## Pt3Al4 (space group R-3m), on the lattice of Rh3Al4
MS-PBEl results
D(E) averaged from about 0.2 eV below to about 0.2 eV above E$_{F}$: 0.333 states/eV per atom

## Mg4Pt3Hg (space group P4/mmm)
r2SCAN-L results
D(E) averaged from about 0.2 eV below to about 0.2 eV above E$_{F}$: 0.297 states/eV per atom

## NbRh$_{2}$Al$_{5}$ intermetallic (space group #8)
PBEsol results
D(E) averaged from about 0.2 eV below to about 0.2 eV above E$_{F}$: 0.329 states/eV per atom

## LaLi3Al2 (space group P6/mmm), +0.5% uniaxial strain along [11-20]
HSE06 results
remark: doubtful: the cells may differ in a second way, such as a distortion that only some of them made, so their differences needn't come from the stated change
D(E) averaged from about 0.2 eV below to about 0.2 eV above E$_{F}$: 0.502 states/eV per atom

## B11 TiAu (space group P4/nmm), +3% biaxial strain in the (110) plane
HSE12 results
D(E) averaged from about 0.2 eV below to about 0.2 eV above E$_{F}$: 0.356 states/eV per atom
mean Fermi speed: 6.474 10⁵ m/s

## HfFeIr$_{6}$ intermetallic (space group #225)
r2SCAN results
remark: not the ground state
D(E) averaged from about 0.2 eV below to about 0.2 eV above E$_{F}$: 0.907 states/eV per atom
degree of spin polarisation around E$_{F}$: 31.46 %
maximum spin magnetic moment on a single atom: 3.366 μ_B

## RbMgInTe$_{2}$ (rubidium magnesium indium telluride) (space group #67)
r2SCAN results
D(E) averaged from about 0.2 eV below to about 0.2 eV above E$_{F}$: 0.126 states/eV per atom

## CuS (space group R3m)
r2SCAN results
D(E) averaged from about 0.2 eV below to about 0.2 eV above E$_{F}$: 0.770 states/eV per atom

## Ge2Mg2SeTe3 (space group P3m1)
MS-B86bl results
D(E) averaged from about 0.2 eV below to about 0.2 eV above E$_{F}$: 0.175 states/eV per atom

## Co$_{4}$Pd$_{3}$Ni intermetallic (space group #71)
r2SCAN results
D(E) averaged from about 0.2 eV below to about 0.2 eV above E$_{F}$: 0.694 states/eV per atom
degree of spin polarisation around E$_{F}$: -70.14 %
maximum spin magnetic moment on a single atom: 2.078 μ_B

## PtPd3Ni4 (space group I4/mmm)
TM results
D(E) averaged from about 0.2 eV below to about 0.2 eV above E$_{F}$: 1.310 states/eV per atom
degree of spin polarisation around E$_{F}$: -72.28 %
maximum spin magnetic moment on a single atom: 0.803 μ_B

## SrAg3Ga (space group I4mm), on the lattice of SrZn3Ga
r2SCAN results
D(E) averaged from about 0.2 eV below to about 0.2 eV above E$_{F}$: 0.432 states/eV per atom

## W$_{2}$Ta$_{3}$Ni intermetallic (space group #8)
HISS results
D(E) averaged from about 0.2 eV below to about 0.2 eV above E$_{F}$: 0.561 states/eV per atom

## WGe2 (space group I4/mmm), +3.6% biaxial strain in the (001) plane
optB88-vdW results
D(E) averaged from about 0.2 eV below to about 0.2 eV above E$_{F}$: 0.332 states/eV per atom
mean Fermi speed: 3.804 10⁵ m/s
total energy per atom referenced to zero strain: 41.16 meV atom⁻¹
avg. in-plane stress (+ = tension): 10.66 GPa

## Cd$_{2}$InVAs$_{4}$ (cadmium indium vanadium arsenide) (space group #82)
LDA results
D(E) averaged from about 0.2 eV below to about 0.2 eV above E$_{F}$: 0.214 states/eV per atom

## RhSn$_{2}$ intermetallic (space group #225)
BEEF-vdW results
D(E) averaged from about 0.2 eV below to about 0.2 eV above E$_{F}$: 0.391 states/eV per atom
mean Fermi speed: 8.392 10⁵ m/s

## Bi$_{3}$Se$_{4}$ (bismuth selenide) (space group #166), under 1 GPa pressure
LDA results
D(E) averaged from about 0.2 eV below to about 0.2 eV above E$_{F}$: 0.395 states/eV per atom

## HfCo$_{2}$NiSi$_{5}$ (hafnium cobalt nickel silicide) (space group #156)
r2SCAN results
D(E) averaged from about 0.2 eV below to about 0.2 eV above E$_{F}$: 0.353 states/eV per atom

## Ga$_{4}$NAs$_{2}$Sb (space group #160)
PBEsol results
D(E) averaged from about 0.2 eV below to about 0.2 eV above E$_{F}$: 0.087 states/eV per atom

## VRhCoIr intermetallic (space group #47)
r2SCAN results
D(E) averaged from about 0.2 eV below to about 0.2 eV above E$_{F}$: 0.539 states/eV per atom
mean Fermi speed: 4.439 10⁵ m/s

## LaPd$_{4}$Al$_{3}$ intermetallic (space group #166)
r2SCAN results
D(E) averaged from about 0.2 eV below to about 0.2 eV above E$_{F}$: 0.453 states/eV per atom

## LaScPtFeZn4 (space group Amm2)
SOGGA results
D(E) averaged from about 0.2 eV below to about 0.2 eV above E$_{F}$: 0.787 states/eV per atom
degree of spin polarisation around E$_{F}$: -29.36 %
maximum spin magnetic moment on a single atom: 2.103 μ_B

## Li$_{4}$MnTe$_{4}$ (lithium manganese telluride) (space group #121)
HSE06 results
D(E) averaged from about 0.2 eV below to about 0.2 eV above E$_{F}$: 0.306 states/eV per atom
degree of spin polarisation around E$_{F}$: 99.80 %
maximum spin magnetic moment on a single atom: 4.216 μ_B

## WMoRu$_{5}$Ag intermetallic (space group #38), +2.4% (001) biaxial strain
PBEsol results
remark: doubtful: the average over energy may be far from the value at the Fermi level itself, and can even change the other way
D(E) averaged from about 0.2 eV below to about 0.2 eV above E$_{F}$: 0.816 states/eV per atom